Calculated properties

r²SCAN gives ordered Zr0.5Ti0.5Co (#225) a stiffness coefficient c11 of 243 GPa, a stiffness coefficient c12 of 91.7 GPa and a stiffness coefficient c44 of 66.3 GPa.